{"formula": "Mn6Sc2O9", "sg": "P-31m", "xc": "DFT-r2SCAN", "volume [Å³/atom]": 11.3}
{"formula": "(211)-oriented beta1-Cu3Al surface", "xc": "DFT-r2SCAN", "surface energy [J/m2]": 1.65}
{"formula": "V2Mo2O11", "sg": "Cc", "xc": "DFT-r2SCAN", "density [g/cm³]": 3.96, "energy above competing phases [meV/atom]": 22, "cohesive energy [eV/atom]": 5.70}
{"formula": "La2Ti2O7 pyrochlore", "experiment": "La2Ti2O7 (P21): density 5.6 g/cm³", "xc": "DFT-r2SCAN", "density [g/cm³]": 5.69, "energy above competing phases [meV/atom]": 62, "cohesive energy [eV/atom]": 6.95}
{"formula": "HgGaO2", "sg": "C2/m", "xc": "DFT-r2SCAN", "volume [Å³/atom]": 14.0}
{"formula": "B7AsO12", "sg": "P3_1", "xc": "DFT-HSE06", "calculated band gap [eV]": 6.35}
{"formula": "Mn5GaN2", "sg": "Cmmm", "xc": "DFT-r2SCAN", "bulk modulus [GPa]": 113}
{"formula": "BaCu4Se2S", "sg": "Cmcm", "xc": "DFT-r2SCAN", "density [g/cm³]": 6.24, "energy above competing phases [meV/atom]": 28, "cohesive energy [eV/atom]": 3.92}
{"formula": "NiSbO4", "sg": "I4_1md", "xc": "DFT-r2SCAN", "shear modulus [GPa]": 94, "Young's modulus [GPa]": 243}
{"formula": "Lu2Se3", "sg": "R-3m", "xc": "DFT-HSE06", "calculated least direct gap [eV]": 3.24, "calculated band gap with spin-orbit coupling [eV]": 2.43}
{"formula": "(11-22)-oriented Ta4PtZn2 surface", "sg": "P6/mmm", "xc": "DFT-r2SCAN", "surface energy [J/m2]": 2.47}
{"formula": "Al5O6(AsO4)", "sg": "P-1", "xc": "DFT-r2SCAN", "net magnetic moment [μB/atom]": 0.00}
{"formula": "Zr2NbTe2", "sg": "I4/mmm", "xc": "r²SCAN+rVV10", "net magnetic moment [μB/atom]": 0.00}
{"formula": "(100)-oriented C54 TiGe2 surface", "sg": "Fddd", "xc": "DFT (LDA)", "surface energy [J/m2]": 1.65}
{"formula": "zircon-type HfSiO4", "xc": "DFT-HSE06", "net magnetic moment [μB/atom]": 0.00}
{"formula": "Lu3V8SiO24", "sg": "P1", "xc": "DFT-HSE06", "formation energy [eV/atom]": -2.75}
{"formula": "ScZrCoAl3", "sg": "P-3m1", "xc": "DFT-r2SCAN", "formation energy [eV/atom]": -0.54}
{"formula": "Ta2MnCo5B2", "sg": "P4/mbm", "xc": "DFT-r2SCAN", "density [g/cm³]": 11.16, "energy above competing phases [meV/atom]": 21, "cohesive energy [eV/atom]": 5.91, "states at Fermi level [per eV per atom]": 0.35}
{"formula": "W5Mo4S30", "sg": "P3", "case": "(0001) surface, against: water", "xc": "HSE06, as a correction to r²SCAN+rVV10", "ionisation energy by HSE06 [eV]": 6.09, "electron affinity by HSE06 [eV]": 3.81}
{"formula": "La4CuGaAs2F2", "sg": "P-6m2", "xc": "DFT-r2SCAN", "volume [Å³/atom]": 23.6}
{"formula": "(311)-oriented TiTaGe4 surface", "sg": "F222", "case": "slab: large", "xc": "DFT-r2SCAN", "adsorption energy of H by r2SCAN [eV]": -0.26}
{"formula": "CuSi", "sg": "Immm", "xc": "DFT-r2SCAN", "net magnetic moment [μB/atom]": 0.00}
{"formula": "(100)-oriented LaTh3C4 surface", "sg": "Pm-3m", "xc": "r²SCAN+rVV10", "surface energy [J/m2]": 1.02}
{"formula": "cubic pyrochlore Ca2Ta2O7", "case": "ion: O, by: vacancy, directions: 1", "xc": "r²SCAN (on a learned potential's structures, which DFT didn't relax again where its forces were small, with any size correction from that potential's own relaxations)", "migration barrier for O by vacancies along the easiest path [eV]": 2.75}